r2SCAN+rVV10 run on La2MgNiBi [P4/mmm] finished: La 5d PDOS at E_F (states/eV/La atom) = 0.76, La 4f PDOS at E_F (states/eV/La atom) = 0.094, Ni 3d PDOS at E_F (states/eV/Ni atom) = 0.13, Bi 6s PDOS at E_F (states/eV/Bi atom) = 0.006, Bi 6p PDOS at E_F (states/eV/Bi atom) = 0.10
r2SCAN+rVV10 run on SrY6OsBr12 [R-3] finished: Sr 4d PDOS at E_F (states/eV/Sr atom) = 0.030, Y 4d PDOS at E_F (states/eV/Y atom) = 0.55, Os 5d PDOS at E_F (states/eV/Os atom) = 0.023, Br 4p PDOS at E_F (states/eV/Br atom) = 0.022